We ran r2SCAN on Sc₂Zr₄C₃S₃ (space group #15) and found that its nearest-neighbour bond length d(Zr–C) is 2.31 Å, its nearest-neighbour bond length d(Sc–C) is 2.34 Å and its nearest-neighbour bond length d(Sc–S) is 2.63 Å.

We ran r2SCAN+rVV10 on TaNTe (space group R-3m) and found that its formation enthalpy is -0.9 eV per atom.

We ran r2SCAN on Ti₃MnRu₂Al₃ (space group #189) and found that its Ti 3d PDOS at E_F (states/eV/Ti atom) is 0.56, its Mn 3d PDOS at E_F (states/eV/Mn atom) is 0.31, its Ru 4d PDOS at E_F (states/eV/Ru atom) is 0.47 and its Al 3p PDOS at E_F (states/eV/Al atom) is 0.27.

When Ba₂Sr₂Zn₃Si₅ (space group #187) is calculated with r2SCAN, the interband ε_2 at 0.5 eV is 11, the interband ε_2 at 0.75 eV is 8.2, the interband ε_2 at 1 eV is 6.6, the interband ε_2 at 1.25 eV is 17, the interband ε_2 at 1.5 eV is 14 and the interband ε_2 at 2 eV is 13.

When β-silver telluride is calculated with r2SCAN, the avg. Bader charge (Ag) is 0.17 e and the avg. Bader charge (Te) is -0.34 e.

We ran r2SCAN on U₂N₂S (space group #164) and found that its ε_1 at 633 nm is 3.7 and its imaginary part of the dielectric function at 633 nm is 7.6.

When C₂₂H₁₆N₂O (space group #1) is calculated with r2SCAN+rVV10 shifted to the HSE06 gap, the threshold energy for direct absorption of 1 per micrometer is 3.51 eV, the calculated blueshift of the absorption onset from the bandgap is 0.02 eV, the threshold energy for direct absorption of 10 per micrometer is 4.03 eV, the direct contribution to the absorption coefficient at 589 nm is 0.00 per μm and the limiting efficiency of a 0.5-micrometre-thick solar cell based on the direct absorption spectrum is 1.1 %.

We ran r2SCAN on NaLiPu₂S₄ (space group #63) and found that its nearest-neighbour bond length d(Li–S) is 2.37 Å, its nearest-neighbour bond length d(Pu–S) is 2.78 Å and its nearest-neighbour bond length d(Na–S) is 2.98 Å.

We ran r2SCAN on Ba2AgAu6Bi (space group C2/m) and found that its nearest-neighbour bond length d(Ag–Au) is 2.73 Å, its distance between nearest gold atoms is 2.75 Å, its nearest-neighbour bond length d(Au–Bi) is 2.94 Å and its nearest-neighbour bond length d(Ba–Au) is 3.44 Å.

When full-Heusler Fe₂HfSi is calculated with r2SCAN, the 3d orbital population per Fe atom (occupied states) is 7.1, the normalized first moment of the occupied Fe 3d projected density of states about the VBM is -1.58 eV, the 5d orbital population per Hf atom (occupied states) is 3.3, the normalized first moment of the occupied Hf 5d projected density of states about the VBM is -3.00 eV, the 3p orbital population per Si atom (occupied states) is 3.0 and the normalized first moment of the occupied Si 3p projected density of states about the VBM is -4.19 eV.

We ran r2SCAN on Ca₂Mg₃Rh₂ (space group #12) (remark: metallic, and in good metals electrons carry most of the heat) and found that its K/G is 2.04, its longitudinal wave velocity is 4.82 km/s, its v_t is 2.63 km/s, its mean acoustic wave velocity is 2.93 km/s, its characteristic Debye temperature Θ is 312 K and its minimum lattice contribution to the thermal conductivity is 0.72 W/(m·K).

We ran r2SCAN on Li₂UV₂Se₆ (space group #12) and found that its local magnetic moment on U is 1.77 μB and its local magnetic moment on V is 2.03 μB.

We ran r2SCAN on LaCo₂BP (space group #107) and found that its La 5d PDOS at E_F (states/eV/La atom) is 0.94, its La 4f PDOS at E_F (states/eV/La atom) is 0.12, its Co 3d PDOS at E_F (states/eV/Co atom) is 0.86, its B 2p PDOS at E_F (states/eV/B atom) is 0.10 and its P 3p PDOS at E_F (states/eV/P atom) is 0.35.

We ran r2SCAN on NbRuRhPt (space group #47) and found that its ⟨ε_2^inter⟩ (800–2500 nm) is 36.

When ZrTiPt6 (space group P4/mmm) is calculated with r2SCAN, the N(E_F) with SOC is 0.17 per eV per atom and the atomisation energy per atom including spin-orbit effects is 6.12 eV per atom.

We ran r2SCAN on NdMo6S8 (space group R-3) and found that its volume-normalised absorption cross-section of a small spherical particle in water over 400–700 nm is 7.6 μm²/μm³ and its volume-normalised absorption cross-section of a small spherical particle in water over 700–1350 nm is 1.2 μm²/μm³.